DFT results

Calculations on Ba$_{2}$RuTiO$_{6}$ (space group P4/mmm, No. 123) with DFT-PBEsol yield a volume of 12.5 Å³ per atom. In experiments on unstrained AlP (F-43m), the smallest direct gap is 3.55 eV (300 K). With PBE0, we obtain for wurtzite AlP (space group P63mc) (-1% uniaxial strain along [1-100]) a calculated lowest direct band-gap energy E$_{dir}$ of 3.980 eV. With DFT-PBEsol, we obtain for GeSiN$_{2}$O (space group Cc, No. 9) (ordering with Cc symmetry, 43% of pairs unlike) a density ρ of 3.723 g cm⁻³, a mean nearest-neighbour (NN) spacing of 1.709 Å, a lattice parameter a of 11.47 Å, a b lattice parameter of 9.167 Å, a cell length c of 5.636 Å and a lattice angle β of the conventional cell of 119.4 °. With DFT-PBE, we obtain for Mo3Te (space group Fm-3m) (remark: doubtful: it includes the strain energy of another functional's geometry) a formation energy of 0.59 eV atom⁻¹. With Stillinger-Weber (force field), we obtain for a two-dimensional structure of WSe$_{2}$ (both in-plane lattice constants changed by +0.5%) (remark: without LO-TO splitting) a highest optical phonon frequency at Γ of 364 cm-1. With PBE+D3(BJ), we obtain for InGa$_{3}$TeSe$_{3}$ (space group P3m1, No. 156) (under +2.4% shear between [1-100] and [11-20]) a lowest Γ-point phonon frequency excluding acoustic modes (imaginary reported as negative) of 19.09 cm-1. Calculations on SnZnSSe (space group P3m1, No. 156) with DFT-PBE yield an electron band mass of 0.41 m₀. With DFT-r2SCAN, we obtain for CsCl-type RuSi (space group Pm-3m, No. 221) (-4.5% uniaxial strain parallel to [001]) (remark: doubtful) a density of states within about 0.2 eV of the Fermi energy of 0.109 states/eV per atom. With DFT-PBE, we obtain for Sr2TiRuO6 (space group P4/mmm) (+3% biaxial strain in the (001) plane) a volume of 12.8 Å³ per atom. Calculations on Sn3SiO8 (space group R-3) (on the lattice of Sn3GeO8) with DFT-PBE yield a mean nearest-neighbour (NN) spacing of 1.952 Å and an average of the 6 shortest interatomic distances from the Si site of 1.873 Å. With DFT-r2SCAN, we obtain for Ga$_{6}$AsSb$_{5}$ (space group Cm, No. 8) (remark: doubtful: the gap is so narrow that the bands may be crossed or inverted) a calculated electronic band gap of 0.13 eV. Calculations on CsRbPb$_{2}$Br$_{6}$ (space group P4/mmm, No. 123) with DFT-PBEsol yield a formation energy of -1.38 eV atom⁻¹.